Computed values

surface step HCOOH* → HCO* + OH* on Rh (211) precovered by 1.7 (EtCp) per nm², surface cell area 1.78 nm² by RPBE//rev-vdW-DF2 → forward activation barrier from the adsorbed reactant 0.76 eV, reverse activation barrier from the separately adsorbed products 1.30 eV